First-principles data

CH2NH adsorbed on Si-terminated HfSi(210) (axes b < c < a) by r²SCAN+rVV10//rev-vdW-DF2 (remark: the same calculation in rev-vdW-DF2 missed its lab check) → surface binding energy of the adsorbate, E$_b$ (negative if bound) -2.02 eV, formation energy w.r.t. CH$_4$(g) + NH$_3$(g) + H$_2$(g) 0.67 eV
InCl3 adsorbed on hydroxylated wurtzite ZnO(0001), with 5.6 bridging OH per nm², coverage 0.92 per nm², intact by r²SCAN+rVV10 (remark: not checked against measurements; the slab has an unscreened polarization field; counts from the monomer, though the vapour can be largely dimers; a bond of the surface opens) → adsorption energy, negative when adsorption is favourable -3.66 eV
CHF3 adsorbed on hydroxylated monoclinic HfO2(-111), with 2.3 terminal OH, 2.3 bridging OH and 2.3 H2O per nm², coverage 0.76 per nm², intact by ωB97M-V//r²SCAN+rVV10 (remark: not checked against measurements) → adsorption energy, negative when adsorption is favourable -0.58 eV
MeOH adsorbed on Si(100)-(2×1), with one H on each dimer atom, 0.85 intact molecules per nm² by RPA@PBEsol//r²SCAN+rVV10 (remark: not checked against measurements) → adsorption energy, negative when adsorption is favourable -0.20 eV
CH$_3$CCH on the Al/Sc-terminated (111) surface of Al$_3$Sc by optB88-vdW//rev-vdW-DF2 (remark: the same calculation in rev-vdW-DF2 missed its lab check) → surface binding energy of the adsorbate, E$_b$ (negative if bound) -2.24 eV, formation energy with CH$_4$(g) and H$_2$(g) as reference states 2.53 eV
SiMe3(NEt2) adsorbed on TiN(111), with a full layer of O in the places of the next N, 1.08 intact molecules per nm² by vdW-DF2 (remark: not checked against measurements; an idealized termination; a bond of the surface opens) → adsorption energy, negative when adsorption is favourable -1.59 eV
BF$_3$ on amorphous Al$_2$O$_3$ with 7.2 OH/nm², 0.90 intact molecules per nm² by HSE06-D3//r²SCAN+rVV10 (remark: not checked against measurements; one small patch, and a learned potential made the glass; the surface is metastable, as it has a lower form; a bond of the surface opens) → adsorption energy, negative when adsorption is favourable -1.68 eV
SiH$_3$CH$_3$(ads) on TiSi(210) (Si-term., b < c < a) by rev-vdW-DF2 (remark: this method missed its lab check) → surface binding energy of the adsorbate, E$_b$ (negative if bound) -1.17 eV, formation energy w.r.t. CH$_4$(g) + SiH$_4$(g) + H$_2$(g) -0.93 eV